Simulation summary

SCAN+rVV10 predicts that HfTiS4 (space group C2/m, No. 12) (remark: doubtful: it includes the strain energy of another functional's geometry) has a heat of formation of -1.69 eV per atom.

r2SCAN meta-GGA gives a (0 1 0) slab of AlBiS2 (space group P2/c, No. 13) (10.5 Å film) an E_surf of 0.48 J m-2.

r2SCAN+D4 gives a sheet of InGa5Te4S2 (space group Cm) (3 layers) a computed band gap E_g of 1.33 eV.

r2SCAN meta-GGA gives neutral rhodium on the gold site (Rh_{Au}) (next to 6 Rh and 8 Zn) in Rh2Au3Zn4 (space group P-3m1, No. 164) (36-atom cell, from the pure elements) a formation enthalpy of -0.56 eV.

MACE-MPA-0 (machine-learned potential) gives a (11-20) slab of LiNbO2 (space group R3m, No. 160) (5.8 Å film) an E_surf of 1.50 J m-2.

HSE06 hybrid DFT gives phosphorus-site antimony (Sb_{P}) (site 3 of 3) in In2Al4P3As3 (space group P3m1, No. 156) (1 in 12) a computed widest band gap in the vicinity of the Fermi level of 1.577 eV and a computed energy of the lowest unoccupied state relative to the highest occupied state of 1.577 eV.

DFT (PBEsol) gives Ca3SnPb2Hg3O6Cl6 (space group Cm, No. 8) an isotropic aggregate V_P of 3.395 km/s, an isotropic aggregate V_S of 1.695 km/s and a θ_D from the mean sound velocity of 208.0 K.

optB88-vdW predicts that a neutral boron vacancy defect (Vac_{B}) in LiSr4B3N6 (space group Im-3m, No. 229) (28-atom cell) has a cell spin magnetic moment of 1 Bohr magnetons and a largest on-site spin moment of 0.260 Bohr magnetons.

r2SCAN meta-GGA predicts that Nb3WMo8 (space group Immm) has a mean atomic volume of 16.2 Å3/atom.

revM11 gives SrCuW2O8 (space group P-1, No. 2) a computed energy of the lowest unoccupied state relative to the highest occupied state of 9.065 eV and a largest on-site spin moment of 0.742 Bohr magnetons.

SevenNet-0 (machine-learned potential) predicts that the (001) surface of VAu8 (space group I4/mmm) (4.0 Å film) (remark: not the ground state) has an E_surf of 0.90 J m-2.

DFT (PBEsol) predicts that Ge substituting for Cu in CuBS2 (space group I-42d) (1 in 8) (remark: doubtful) has a cell spin magnetic moment of 0.082 Bohr magnetons and a largest on-site spin moment of 0.012 Bohr magnetons.

HSE06 hybrid DFT predicts that a (1 0 0) slab of GaAl4N5 (space group I-4, No. 82) (13.9 Å film) has a CBM depth below vacuum of 4.48 eV.

HSE06 hybrid DFT predicts that CaMg2SbAs (space group P3m1, No. 156) has a mean atomic volume of 25.8 Å3/atom.

r2SCAN meta-GGA gives Sc substituting for Mo in BaMoO3 (space group P63/mmc) (1 in 8) a cell parameter a of 5.849 Å, a unit-cell edge length c of 9.423 Å, a doped-site bond distance d_avg, averaged over the 6 nearest neighbours of 2.095 Å and a relative change in mean atomic volume of 1.195 %.

HSE06 hybrid DFT predicts that neutral tantalum on the titanium site (Ta_{Ti}) in ZrTiTa2N4 (space group Pmm2, No. 25) (32-atom cell, from the pure elements) (remark: doubtful: it includes the strain energy of another functional's geometry) has a formation enthalpy of 1.07 eV.